Calculated properties

* an isolated pair of neutral Kr atoms, lowest electronic state found, relative to the separate atoms: scalar-relativistic LDA (remark: the same calculation in r2SCAN missed its lab check on noble gases' repulsion below 80 eV) potential energy of interaction with the atoms 2.2 Å apart 3.973 eV, potential energy of interaction with the atoms 2.4 Å apart 2.000 eV, potential energy of interaction with the atoms 2.6 Å apart 0.951 eV, potential energy of interaction with the atoms 2.8 Å apart 0.414 eV, potential energy of interaction with the atoms 3 Å apart 0.150 eV, potential energy of interaction with the atoms 3.25 Å apart 0.013 eV
* an isolated pair of neutral As and Os atoms, lowest electronic state found, relative to the separate atoms: scalar-relativistic MP2 (remark: not checked against measurements; lacks spin-orbit coupling, which matters here) potential energy of interaction with the atoms 1.6 Å apart 7.365 eV, potential energy of interaction with the atoms 1.8 Å apart -0.094 eV, potential energy of interaction with the atoms 2 Å apart -2.963 eV
* free pair of neutral indium and barium atoms, lowest potential curve found, separated-atom asymptote set to zero: scalar-relativistic MP2 (remark: not checked against measurements) potential energy of interaction with the atoms 2.8 Å apart -0.042 eV
* free pair of neutral yttrium and platinum atoms, lowest potential curve found, separated-atom asymptote set to zero: scalar-relativistic LDA (remark: not checked against measurements) potential energy of interaction with the atoms 0.8 Å apart 644.9 eV, potential energy of interaction with the atoms 0.9 Å apart 386.6 eV, potential energy of interaction with the atoms 1 Å apart 233.7 eV
* free pair of neutral carbon and chromium atoms, lowest potential curve found, separated-atom asymptote set to zero: scalar-relativistic CCSD(T) (remark: not checked against measurements) potential energy of interaction with the atoms 1.4 Å apart -1.861 eV
* an isolated pair of neutral B and Cl atoms, lowest electronic state found, relative to the separate atoms: scalar-relativistic PBE0 (remark: not checked against measurements) potential energy of interaction with the atoms 0.3 Å apart 922.3 eV, potential energy of interaction with the atoms 0.35 Å apart 641.5 eV, potential energy of interaction with the atoms 0.4 Å apart 458.0 eV, potential energy of interaction with the atoms 0.45 Å apart 335.9 eV, potential energy of interaction with the atoms 0.5 Å apart 253.3 eV, potential energy of interaction with the atoms 0.6 Å apart 155.5 eV
* an isolated pair of neutral Sc and Rh atoms, lowest electronic state found, relative to the separate atoms: scalar-relativistic Hartree-Fock (remark: not checked against measurements) potential energy of interaction with the atoms 0.25 Å apart 9793.0 eV, potential energy of interaction with the atoms 0.3 Å apart 6537.6 eV, potential energy of interaction with the atoms 0.35 Å apart 4387.9 eV, potential energy of interaction with the atoms 0.4 Å apart 3059.9 eV, potential energy of interaction with the atoms 0.45 Å apart 2205.6 eV, potential energy of interaction with the atoms 0.5 Å apart 1627.0 eV
* free pair of neutral antimony and tellurium atoms, lowest potential curve found, separated-atom asymptote set to zero: scalar-relativistic ωB97M-V (remark: not checked against measurements) potential energy of interaction with the atoms 2.4 Å apart -2.308 eV